Calculations on tetragonal CsSc3Ru2Sn (I4/mmm) with r2SCAN yield a surface energy of the lowest termination of the easiest face of 0.06 J/m² and a work function of the lowest termination of the easiest face of 1.06 eV.